Compound; Space group; Case; Theory; Remark; Result; measured
strontium lead fluoride (SrPbF6); No. 148; -; HSE06+BSE; -; "lowest direct exciton binding energy 2.009 eV; lowest optically allowed excitonic transition energy 3.199 eV; 589 nm refractive index with excitonic contributions included 1.746"; -
hafnium aluminum fluoride (HfAl2F8); No. 12; (010) biaxial strain, ε = +2%; G0W0+BSE; -; "lowest direct exciton binding energy 1.554 eV; lowest optically allowed excitonic transition energy 5.149 eV; 589 nm refractive index with excitonic contributions included 1.549"; -
SrSiF6; No. 148; -; HSE06+BSE; -; "lowest direct exciton binding energy 2.201 eV; 589 nm refractive index with excitonic contributions included 1.394"; -
Sc2Si4O11; No. 2; at 3 gigapascals; G0W0+BSE; -; "lowest direct exciton binding energy 1.649 eV; lowest optically allowed excitonic transition energy 6.391 eV; 589 nm refractive index with excitonic contributions included 1.622"; -
barium magnesium tantalum oxide (Ba3MgTa2O9); No. 164; at 6 gigapascals; HSE06+BSE; doubtful: the reference from which the result counts may be unsound; lowest direct exciton binding energy 0.594 eV; -
BaBe2CdB2O6F2; P-3; on the lattice of BaBe2ZnB2O6F2; HSE06+BSE; -; "lowest direct exciton binding energy 1.187 eV; 589 nm refractive index with excitonic contributions included 1.746"; -
calcium manganese oxide (Ca2MnO3); No. 71; -; HSE06+BSE; -; "lowest direct exciton binding energy 0.689 eV; reflectivity at 589 nm 10.26 %; index of refraction n for 589 nm light 1.942"; -
BaBi2Al2O7; R32; -3% uniaxial strain along [0001]; HSE06+BSE; -; "lowest direct exciton binding energy 0.725 eV; lowest optically allowed excitonic transition energy 3.873 eV; 589 nm refractive index with excitonic contributions included 2.038"; -
GeH8; No. 119; at 1 gigapascals; G0W0+BSE; -; "lowest direct exciton binding energy 1.510 eV; lowest optically allowed excitonic transition energy 9.012 eV; 589 nm refractive index with excitonic contributions included 1.568"; -
GeS2; No. 92; -; G0W0+BSE; -; "lowest direct exciton binding energy 0.463 eV; 589 nm refractive index with excitonic contributions included 2.452"; GeS2 (amorphous): refractive index 2.1635 (at 532 nm)
fluorite CeO2; -; -; HSE06+BSE; doubtful; "lowest direct exciton binding energy 0.384 eV; 589 nm refractive index with excitonic contributions included 2.679"; refractive index 2.2 (fluorite, infrared)
ordered Sn0.5Si2.5N4; No. 82; in the GeSi5N8 lattice; G0W0+BSE; -; "lowest direct exciton binding energy 0.451 eV; lowest optically allowed excitonic transition energy 5.037 eV; 589 nm refractive index with excitonic contributions included 2.241"; -
LiLa2O3H; No. 71; under +4.5% shear between [100] and [010]; HSE06+BSE; doubtful; "lowest direct exciton binding energy 0.410 eV; 589 nm refractive index with excitonic contributions included 2.256"; -
lanthanum aluminum fluoride (LaAlF6); No. 225; uniaxial [110] strain of -2%; HSE06+BSE; doubtful; "lowest direct exciton binding energy 2.868 eV; lowest optically allowed excitonic transition energy 6.560 eV; 589 nm refractive index with excitonic contributions included 1.419"; -
LaAsO3; No. 160; in the LuAsO3 lattice; HSE06+BSE; doubtful; "lowest direct exciton binding energy 0.547 eV; 589 nm refractive index with excitonic contributions included 1.993"; -
paraelectric LiNbO3; R-3c; -; HSE06+BSE; -; "lowest direct exciton binding energy 0.431 eV; 589 nm refractive index with excitonic contributions included 2.532"; LiNbO3 (R3c): refractive index 2.29 (single crystal, at 633 nm, listed as n0)